{"compound": "Fe4Al3Si", "space_group": "P-1", "system": "(001) surface", "method": "r2SCAN", "work function Φ [eV]": 4.3}